HSEsol run on CdHg₃Zn₂S₆ (Cm, #8) finished: calculated largest eigenvalue gap in the neighborhood of the Fermi level = 1.252 eV, calculated energy of the lowest unoccupied state relative to the highest occupied state = 1.252 eV